Computed values

compound & symmetry & method & result \\
\hline
ordered Si$_{0.5}$Ge$_{0.5}$O$_2$ & Pmn2$_1$, #31 & MACE-MPA-0+D3(BJ) (machine-learned potential) & ΔE$_f$ -2.37 eV per atom \\
NiAl2 & I4/mmm & PW91 & electronic density of states near the Fermi level (within about 0.2 eV) 0.255 states/eV per atom; mean magnitude of the group velocity on the Fermi surface 8.203 10⁵ m/s \\
BaGeAs2 & P3m1 & PBE+D3(BJ) & calculated E$_g$ 0.00 eV \\
Sr$_2$SbF & P4/mmm, #123 & PBEsol & lowest zone-centre optic mode frequency (negative when imaginary) 50.19 cm⁻¹ \\